Calculated properties

Crystal, Symmetry, Case, Functional, Result
UTe2Cl2, C2/m, -, r2SCAN+rVV10, hole density of states mass 3.4 m_e; effective density of valence states at 300 K 1.5e+20 per cm³; distance to the next valence band of its spin 0.20 eV
Al5As3S3, Pmm2, -, r2SCAN, distance to the next valence band 0.23 eV
Ni31Si12, P321, -, r2SCAN, states at the Fermi level 0.57 per eV per atom
Tl2PbCuN6O12, Fmmm, -, HSE06, sizes of the largest moments within atomic spheres (Cu) 0.66 μB
PbAg2SrCl6, R-3, -, r2SCAN + SOC, valence spin splitting 0.00 meV; valence spin splitting coefficient α 0.00 eV Å; conduction spin splitting 0.00 meV; conduction spin splitting coefficient α 0.00 eV Å
H2Cl4, Cm, -, r2SCAN+rVV10, electron effective mass 6.40 electron masses
Pd9Hf2Y, P4/mmm, -, r2SCAN, field gradient Vzz (Hf) -1.12 ×10²¹ V/m²; field gradient's asymmetry (Hf) 0.00; quadrupole coupling size (Hf) 91.3 MHz; highest NQR line (Hf) 19.6 MHz
Sn3Ga2Sr2, Cmcm, -, r2SCAN, interband ε2 (3 eV) 15; interband ε2 (5 eV) 4.8
RuCuCsF6, C2/c, -, r2SCAN, hole mass (at 6° from the normal to the bc plane) 3.1 m_e; hole mass (along b) 8.1 m_e; hole mass (at 6° from c) 17 m_e
Sr3GeSe4, Pmm2, -, r2SCAN+rVV10, calculated least direct gap 1.44 eV
Sr3Ir4In4, I-43m, -, r2SCAN, shear modulus 36.6 GPa; Young's modulus 96.9 GPa; Poisson ratio 0.32; density 9.13 g/cm³; hydrostatic bulk modulus 92.1 GPa; universal anisotropy index 0.29
Rb2AsF8, C2/m, -, r2SCAN, formation energy -2.44 eV per atom
Sn2ZnPdBa, I-4m2, 119Sn Mössbauer spectroscopy, r2SCAN, isomer shift against CaSnO3 or SnO2 (Sn) 1.95 mm/s; quadrupole splitting (Sn) -0.94 mm/s; field gradient Vzz (Sn) 11.3 ×10²¹ V/m²; field gradient's asymmetry (Sn) 0.16
ordered Sn0.25Ge0.75Br2, R-3m, -, r2SCAN+rVV10, energy above hull 32 meV/atom; cohesive energy 2.89 eV/atom; density 4.43 g/cm³; formation energy with spin-orbit coupling -0.593 eV/atom
Zr3Mn2Al6, Pmmn, -, r2SCAN, formation energy -0.46 eV per atom
ZrSc3Na3S8, R-3m, -, r2SCAN, hole mass (in the ab plane) 0.48 m_e; hole mass (along c) 11 m_e